* HgIn4Te3 in P2/c, no. 13: r²SCAN average DOS within approximately ±0.4 eV of the Fermi level 0.352 states/eV per atom
* Au2SrP in I-4m2, no. 119, selenium on the phosphorus site (Se_P), 1 out of 9: PBEsol average DOS within approximately ±0.4 eV of the Fermi level 0.374 states/eV per atom